Calculated properties

With transition-state theory with Eckart tunneling on ωB97M-V//ωB97X-D3(BJ), we obtain for the gas-phase proton-transfer reaction SiHCl3 + CH3CH(CH3)OH → SiCl3OCH(CH3)2 + H2 (remark: this method missed its lab check on rates) a log10 of the per-collision reaction probability at 100 °C in the high-pressure limit of -20.7, a log10 of the per-collision reaction probability at 200 °C in the high-pressure limit of -17.8, a log10 of the per-collision reaction probability at 300 °C in the high-pressure limit of -15.8 and a log10 of the per-collision reaction probability at 400 °C in the high-pressure limit of -14.4.

With transition-state theory with Eckart tunneling on ωB97M-V//ωB97X-D3(BJ), we obtain for the gas-phase ligand-exchange reaction Al(C2H5)3 + Si2H6 → AlH(C2H5)2 + CH3CH2SiH2SiH3 (remark: not checked against measurements) a log10 of the per-collision reaction probability at 100 °C in the high-pressure limit of -18.0, a log10 of the per-collision reaction probability at 200 °C in the high-pressure limit of -15.5, a log10 of the per-collision reaction probability at 300 °C in the high-pressure limit of -13.8 and a log10 of the per-collision reaction probability at 400 °C in the high-pressure limit of -12.6.

Calculations on the gas-phase reaction Si(OCH3)3(CH2CH2CH3) + Si(OH)(OSiH3)3 → Si(OCH3)2(CH2CH2CH3)(OSi(OSiH3)3) + CH3OH (second reactant: a molecular model of a lone silanol; surface modeled: silica) with transition-state theory with Eckart tunneling on ωB97M-V//ωB97X-D3(BJ) (remark: not checked against measurements) yield a log10 of the per-collision reaction probability at 100 °C in the high-pressure limit of -17.0, a log10 of the per-collision reaction probability at 200 °C in the high-pressure limit of -15.4, a log10 of the per-collision reaction probability at 300 °C in the high-pressure limit of -14.3 and a log10 of the per-collision reaction probability at 400 °C in the high-pressure limit of -13.5.

Calculations on the gas-phase formation of Ga(SiH3)F2 and SiH3F from GaF3 and Si2H6 by silylation with transition-state theory with Eckart tunneling on ωB97M-V//ωB97X-D3(BJ) (remark: not checked against measurements) yield a log10 of the per-collision reaction probability at 100 °C in the high-pressure limit of -9.7, a log10 of the per-collision reaction probability at 200 °C in the high-pressure limit of -8.7, a log10 of the per-collision reaction probability at 300 °C in the high-pressure limit of -8.0 and a log10 of the per-collision reaction probability at 400 °C in the high-pressure limit of -7.5.

Calculations on the reaction Mo(MeCp)(CO)2(NO) → O* + C8H7MoNO2* (Mo(MeCp)(CO)2(NO) = dicarbonyl(methylcyclopentadienyl)(nitrosyl)molybdenum) at a full inhibitor layer of bis(dimethylamino)dimethylsilane (bound by SiMe2(NMe2)2 → SiC4H12N* + C2H6N*; 1.3 per nm²) on W(110) (clean surface) (in-plane cell area 1.48 nm², pressure of the gas 10 Pa) with transition-state theory on optB88-vdW//r²SCAN+rVV10 (remark: not checked against measurements; an unconfirmed saddle; the inhibitors move aside, over an unknown barrier; with estimated vibrations) yield a log10 of the reaction probability per surface collision at 250 °C of -3.1.

Calculations on the reaction O-H* + Ti(NMe2)4 → O-Ti(NMe2)3* + HNMe2 (Ti(NMe2)4 = tetrakis(dimethylamido)titanium) on methylated amorphous SiO2 (a model of SiOCH), with 2.8 Si-CH3 and 1.4 OH per nm² (1.45 nm² cell, gas at 10 Pa) with transition-state theory on r²SCAN+rVV10 (remark: this method missed its lab check on sticking probabilities; an upper limit; no saddle was found; one patch of a glass that a learned potential made; the slab may have a lower form) yield a log10 of the reaction probability per surface collision at 250 °C of 0.0.

Calculations on the reaction MoCl5 → MoCl4* + Cl* at a full inhibitor layer of hexanethiol (bound by HexSH → C6H13* + S* + ½ H2; 2.6 per nm²) on Mo(110) (clean surface) (in-plane cell area 1.54 nm², pressure of the gas 10 Pa) with transition-state theory on optB88-vdW//r²SCAN+rVV10 (remark: not checked against measurements; an upper limit; the inhibitors move aside, over an unknown barrier; with estimated vibrations) yield a log10 of the reaction probability per surface collision at 400 °C of 0.0.

With transition-state theory with Eckart tunneling on ωB97M-V//ωB97X-D3(BJ), we obtain for the gas-phase reaction HfCpCl3 + Si(OCH3)(OSiH3)3 → Hf(OSi(OSiH3)3)CpCl2 + CH3Cl (second reactant: a molecular model of a methoxy group; surface modeled: silica) (remark: not checked against measurements) a log10 of the per-collision reaction probability at 100 °C in the high-pressure limit of -33.4, a log10 of the per-collision reaction probability at 200 °C in the high-pressure limit of -28.1, a log10 of the per-collision reaction probability at 300 °C in the high-pressure limit of -24.6 and a log10 of the per-collision reaction probability at 400 °C in the high-pressure limit of -22.1.

With transition-state theory on rev-vdW-DF2//r²SCAN+rVV10, we obtain for the reaction O-H* + HfCp2Cl2 → O-Hf(C5H5)2Cl* + HCl (HfCp2Cl2 = dichlorobis(cyclopentadienyl)hafnium) on amorphous Al2O3 surface bearing 7.2 OH groups per nm² (in-plane cell area 1.11 nm², pressure of the gas 10 Pa) (remark: this method missed its lab check on sticking probabilities; no saddle was found; one patch of a glass that a learned potential made; the slab has a lower form; with estimated vibrations) a log10 of the reaction probability per surface collision at 250 °C of 0.0.

With transition-state theory on r²SCAN+rVV10, we obtain for the reaction O-H* + HfCl4 → O-HfCl3* + HCl at a full inhibitor layer of (dimethylamino)trimethylsilane (bound by SiMe3(NMe2) + H* → SiC3H9* + C2H7N; 2.5 per nm²), less one molecule per cell, on amorphous Si2N2O substrate exposing 1.7 NH2, 3.4 OH and 3.4 NH sites per square nanometer (in-plane cell area 1.18 nm², pressure of the gas 10 Pa) (remark: not checked against measurements; its edge-sharing tetrahedra may be unusually reactive; no saddle was found; one patch of a glass that a learned potential made; the products lie above the transition state; the slab has a lower form; with estimated vibrations) a log10 of the reaction probability per surface collision at 250 °C of -1.0.

With transition-state theory on rev-vdW-DF2//r²SCAN+rVV10, we obtain for the reaction Ru(dmbd)(CO)3 → Ru(dmbd)(CO)2* + CO* (Ru(dmbd)(CO)3 = tricarbonyl(2,3-dimethylbutadiene)ruthenium) at a full inhibitor layer of acetylacetone (enol) (bound by Hacac → C5H7O2* + ½ H2; 2.5 per nm²), less one molecule per cell, on Ru(0001) (clean surface) (in-plane cell area 1.57 nm², pressure of the gas 10 Pa) (remark: not checked against measurements; a higher saddle may lie on the way; an upper limit; the rate leaves out the wait in a deeper state, so may be far too fast; with estimated vibrations) a log10 of the reaction probability per surface collision at 250 °C of 0.0.

With transition-state theory with Eckart tunneling on ωB97M-V//ωB97X-D3(BJ), we obtain for the gas-phase reaction WF6 + SiCl(OSiH3)3 → WClF5 + SiF(OSiH3)3 (second reactant: a molecular model of a chloride; surface modeled: silica) (remark: not checked against measurements) a log10 of the per-collision reaction probability at 100 °C in the high-pressure limit of -23.9, a log10 of the per-collision reaction probability at 200 °C in the high-pressure limit of -20.4, a log10 of the per-collision reaction probability at 300 °C in the high-pressure limit of -18.0 and a log10 of the per-collision reaction probability at 400 °C in the high-pressure limit of -16.3.

With transition-state theory with Eckart tunneling on ωB97M-V//ωB97X-D3(BJ), we obtain for the gas-phase insertion MoH2Cp2 + SiF2 → MoH(SiHF2)Cp2 (remark: this method missed its lab check on rates; part of the path wasn't followed, so the barrier may be higher; may be far slower at low pressure) a log10 of the per-collision reaction probability at 100 °C in the high-pressure limit of -9.9, a log10 of the per-collision reaction probability at 200 °C in the high-pressure limit of -8.9, a log10 of the per-collision reaction probability at 300 °C in the high-pressure limit of -8.2 and a log10 of the per-collision reaction probability at 400 °C in the high-pressure limit of -7.7.

With transition-state theory with Eckart tunneling on ωB97M-V//ωB97X-D3(BJ), we obtain for the gas-phase ligand exchange SiH2Cl2 + SiH2Cl2 → SiHCl3 + SiH3Cl (remark: not checked against measurements) a log10 of the per-collision reaction probability at 100 °C in the high-pressure limit of -29.0, a log10 of the per-collision reaction probability at 200 °C in the high-pressure limit of -23.9, a log10 of the per-collision reaction probability at 300 °C in the high-pressure limit of -20.5 and a log10 of the per-collision reaction probability at 400 °C in the high-pressure limit of -18.2.

Calculations on the reaction Hf(NO3)4 → HfN4O12* (with its ring open) at a full inhibitor layer of acetylacetone (enol) (bound by Hacac → C5H7O2* + ½ H2; 2.7 per nm²), less one molecule per cell, on Cu(111) (clean surface) (in-plane cell area 1.48 nm², pressure of the gas 10 Pa) with transition-state theory on rev-vdW-DF2//r²SCAN+rVV10 (remark: not checked against measurements; an upper limit; with estimated vibrations) yield a log10 of the reaction probability per surface collision at 250 °C of 0.0.

With transition-state theory with Eckart tunneling on ωB97M-V//ωB97X-D3(BJ), we obtain for the gas-phase ligand-exchange reaction Pt(CH2CHCH2)2 + Zn(C2H5)2 → Pt(CH2CHCH2)(C2H5) + Zn(CH2CHCH2)(C2H5) (remark: not checked against measurements) a log10 of the per-collision reaction probability at 100 °C in the high-pressure limit of -12.1, a log10 of the per-collision reaction probability at 200 °C in the high-pressure limit of -10.4, a log10 of the per-collision reaction probability at 300 °C in the high-pressure limit of -9.6 and a log10 of the per-collision reaction probability at 400 °C in the high-pressure limit of -9.1.